Computed values

| formula | case | functional | remark | binding energy E_b of the germanium 3d5/2 level with respect to the vacuum level of the surface without adsorbates (calibrated to one measured line) [eV] | XPS chemical shift of Ge 3d5/2 from the substrate component [eV] |
|---|---|---|---|---|---|
| Ge(100)-(2×1), with one OH and one H on each dimer, and every OH on the same side of the row | surface Ge atom (bonded to 3 Ge, and to O of the adsorbate; 1.7 Å below the adsorbate-free surface's top heavy atom) beside reacted CO (turned into CHO2 (with OH from the slab, on Ge)), coverage 0.78 per nm² | HSE06 ΔSCF on r²SCAN+rVV10 geometries | a 3p hole stands in for the 3d one; other products may be lower | 34.67 | 0.72 |
| Si0.5Ge0.5(100) with OH and H coadsorbed at the Si and Ge sites, respectively, of every dimer, on alternate sides of the row | surface Ge atom (bonded to H, Si and Ge, and to N of the adsorbate; 1.6 Å below the adsorbate-free surface's top heavy atom) beside reacted NF3 (split into F2N (on Ge) and F (on Si)), adsorbed at a surface density of 0.82 × 10¹⁴ per cm² | PBEsol ΔSCF on r²SCAN+rVV10 geometries | one random arrangement of the alloy; a 3p hole stands in for the 3d one; other products may be lower | 34.08 | 0.71 |